Computed values

| formula | space group | system | method | remark | result |
|---|---|---|---|---|---|
| AlBBaF2O3 | P-62c | point defect La_{Ba} | r2SCAN with HSE06 band edges | further charges may be stable | zero-phonon line for hole capture in charge state -1 7.08 eV; reorganization energy for hole capture by the q = -1 defect 1.70 eV; ⟨ħω⟩ (h⁺ capture, initial q = -1) 82 meV; ΔEb (classical, nonradiative hole capture, q = -1) 4.25 eV; peak emission energy Eem for hole capture at charge -1 (if radiative) 5.38 eV; FWHM at 300 K of the luminescence from hole capture by a centre of charge -1 0.92 eV |
| B3BiO6 | Pca21 | point defect B_{i} | r2SCAN with HSE06 band edges | further charges may be stable | zero-phonon line for hole capture in charge state +1 3.08 eV; reorganization energy for hole capture by the q = +1 defect 1.09 eV; peak emission energy Eem for hole capture at charge +1 (if radiative) 1.99 eV; FWHM at 300 K of the luminescence from hole capture by a centre of charge +1 0.78 eV |